{"formula": "Dy2S3", "sg": "Pnma, orthorhombic", "xc": "DFT-HSE06", "remark": "4f levels left out", "calculated bandgap energy [eV]": 1.5, "expt.": "band gap 1.77 eV (orthorhombic)"}
{"formula": "LaBiSe3", "sg": "Cmcm", "xc": "r2SCAN+rVV10", "calculated bandgap energy [eV]": 1.1}